DFT results

tetragonal Zr2CoNi9 (P4/mmm), v_Co^× center, 48-atom supercell, elemental reference states | PET-OMat-S (machine-learned potential) | formation energy 0.88 eV
orthorhombic YLuNi2In4 (Amm2) | BLYP | formation energy -0.31 eV per atom
monoclinic Hf2SnS2Se4 (Cm) | r2SCAN+D3(BJ) (remark: doubtful) | mean electron effective mass 0.47 electron masses
cubic VMnRuCo (F-43m) | r2SCAN+rVV10 | volume 12.6 Å³ per atom
orthorhombic PdAu4In2 (Cmmm), Pd_In^× center, 28-atom supercell, elemental reference states | r2SCAN | formation energy 0.68 eV
rhombohedral Sr2PtNiO6 (R-3), La_Sr center, site fraction 1/6 | r2SCAN (remark: doubtful: the cell isn't fully relaxed) | density of states within about 0.4 eV of the Fermi level 0.612 states/eV per atom | spin polarisation near the Fermi level -43.61 % | net spin moment of the cell 10.72 μB | largest spin moment on one atom 1.752 μB
trigonal InGa2P3 (P3m1), H_i^× center, 36-atom simulation cell | r2SCANh (remark: doubtful: differences from other cells or methods may come from unequal k-meshes, smearings or other settings) | calculated widest gap near the Fermi level 0.731 eV | net spin moment of the cell 1 μB | largest spin moment on one atom 0.171 μB
tetragonal Tl2SeBr6 (I4/m), v_Tl^× center, 36-atom supercell, elemental reference states | vdW-DF2 (remark: doubtful: it includes the strain energy of another functional's geometry) | formation energy 2.86 eV
cubic Te (Pm-3m), Sb_Te center, site fraction 1/64 | HSE06 | density of states within about 0.4 eV of the Fermi level 0.515 states/eV per atom
monoclinic Bi2Te2Se (P21/m), (100) surface, 12.3 Å thick | LDA (remark: doubtful: it includes the strain energy of another functional's geometry) | surface energy 0.22 J/m²
α-cristobalite GeO2, Sc_Ge center, site fraction 1/8 | TM | net spin moment of the cell 1 μB | largest spin moment on one atom 0.382 μB
cubic Ti3Cu (Pm-3m), W_Ti center, site fraction 1/24 | r2SCAN | lattice constant a 3.958 Å | mean distance from the doped site to its 12 nearest neighbours 2.775 Å | change in volume per atom -0.399 %